Computed values

* Ga4SnO7 (Pmn21), In on Sn's site: HSE06 transition level above valence band (+1/0) 1.16 eV, transition level below conduction band (+1/0) 2.74 eV, transition level above valence band (0/-1) 2.18 eV, transition level below conduction band (0/-1) 1.72 eV
* InSiTe₃ (C2/m), Hᵢ: r2SCAN+rVV10 with HSE06 band edges (remark: further charges may be stable) transition level above valence band (+1/-1) 0.98 eV, transition level below conduction band (+1/-1) 0.11 eV
* Y2Mo3O12 (Pba2), Co on Mo's site, site 4c at 0.2 0.51 0.09: HSE06 (remark: further charges may be stable) transition level above valence band (-2/-3) 4.09 eV, transition level below conduction band (-2/-3) 0.94 eV
* ZnTaO₃F (P1̄), Hᵢ: r2SCAN with HSE06 band edges transition level above valence band (+1/-1) 4.39 eV, transition level below conduction band (+1/-1) 1.59 eV